clean β-Ga₂O₃(010) surface, surface Ga atom (bonded to 2 O, and to 2 F of the adsorbate; 0.2 Å below the adsorbate-free surface's top heavy atom) beside reacted NF3 (split into NO (with O from the slab, with no bond to the surface) and 3 × F (on Ga)), surface coverage 0.73 nm⁻² by r2SCAN on r2SCAN+rVV10 geometries (remark: the surface is metastable, as it has a lower form; other products may be lower) → Bader effective charge of gallium in the ground state 1.98 e, Bader atomic charge q(Ga) in the core-hole final state, hole charge counted 2.36 e